[Boltzmann equation in PET-MAD (on a structure that the potential relaxed and DFT didn't)] MgAuScS3 (R3m), temperature: 300: phonon MFP at 50% of cumulative κ_L at 300 K from the Boltzmann transport equation with an MLIP = 15.3 nm
[r2SCAN+rVV10] SnGeBr4 (Pnna, orthorhombic): net magnetization = 0.00 μB/atom
[PBEsol] Li5Zn4 (P-3m1, trigonal): ω_log = 16.2 meV, λ_L (clean limit) = 35 nm, intrinsic coherence length ξ_0 = 1400 nm, product λ⟨ω²⟩ of EPC constant and mean square phonon frequency = 258 meV²
[HSE06] LiAlS2 (Pna2_1, orthorhombic): computed minimum direct band gap = 5.38 eV
[r²SCAN] CdZnSb4 (F222, orthorhombic): high-frequency dielectric constant = 22.65
[r²SCAN] LiMnSb (P4/nmm, tetragonal): formation energy per atom = -0.50 eV/atom
[r2SCAN, of the electrons alone, at long wavelengths] ZrGe2O6 (P-31m, trigonal): refractive index n = 2.068, Δn = 0.004
[a calculation of effective masses (r2SCAN on HSE06+D3's structure, without spin-orbit coupling)] NaZnP (Pnma, orthorhombic): average effective mass of holes = 0.79 m_e, electron density-of-states effective mass = 1.10 m_e, electron effective mass in the lightest direction = 0.35 m_e, electron effective mass in the heaviest direction = 1.15 m_e, energy separation to the next conduction band at the CBM = 0.00 eV, hole DOS mass = 1.43 m_e
[linear response in r2SCAN] Ru2ZnB (Amm2, orthorhombic): electron-phonon interaction constant λ = 0.27
[r2SCAN+rVV10] Zn3Ge2Te5 (P3m1, trigonal): frequency of the lowest-lying optic mode at the zone centre = 25 cm^-1, highest phonon frequency at Γ with the non-analytical term correction = 203 cm^-1, average polar-mode frequency ⟨ω⟩ = 37 cm^-1
[r2SCAN+rVV10] Nb2VRu3 (Pmma): net magnetization = 0.00 μB/atom
[r²SCAN] LaPtSi (P-6m2, hexagonal): highest Γ-point phonon frequency without LO–TO splitting = 311 cm^-1
[r²SCAN] Hg4SiO4 (I4_1/a, tetragonal): mass density = 9.26 g/cm3, formation energy with respect to competing phases = 50 meV/atom, energy of cohesion = 3.15 eV/atom
[r²SCAN] HfTcN (P4/nmm): net magnetization = 0.00 μB/atom
[r²SCAN] PtAlSi (F-43m, cubic): formation energy per atom = -0.80 eV/atom
[HSE06] OsSbP (Pmn2_1, orthorhombic): computed band gap = 0.87 eV